First-principles data

Task: estimate the ωB97X-D3(BJ) result for the transition state for the gas-phase protolysis reaction NbI₅ + HCl → NbClI₄ + HI (singlet PES).
Answer: length of the Nb-I bond being cleaved 2.97 Å, order of the breaking niobium-iodine bond from Mayer analysis 0.66, length of the H-Cl bond being cleaved 1.65 Å, order of the breaking hydrogen-chlorine bond from Mayer analysis 0.34, Nb···Cl separation in the nascent bond 2.55 Å and Mayer bond order of the forming Nb-Cl bond 0.71

Task: estimate the PBE0-D3(BJ) result for gaseous NbI.
Answer: Nb-L bond length (L bound through I) 2.643 Å, IAO net atomic charge on the central niobium atom 0.34 e and central-atom Nb charge from Bader charge analysis 0.55 e